[r²SCAN+rVV10] Pb2SnSSe2 (Immm, no. 71), ε_[100] = +1.5%, uniaxial: strain energy per atom = 1.168 meV/atom, axial stress under uniaxial loading (tensile positive) = 0.917 GPa
[MACE-MPA-0+D3(BJ) (machine-learned potential)] GeSi3O8 (P321), -1% biaxial strain in the (0001) plane: strain energy per atom = 0.728 meV/atom, avg. in-plane stress (+ = tension) = -0.736 GPa
[PBEsol] SiSn (P63mc), -1% uniaxial strain along [1-100]: strain energy per atom = 0.884 meV/atom, axial stress under uniaxial loading (tensile positive) = -1.049 GPa
[CHGNet 0.3.0 (machine-learned potential)] NbCrN2 (Pmm2), +2.4% uniaxial strain along [001], other dimensions held: strain energy per atom = 4.585 meV/atom, axial stress under uniaxial loading (tensile positive) = 5.991 GPa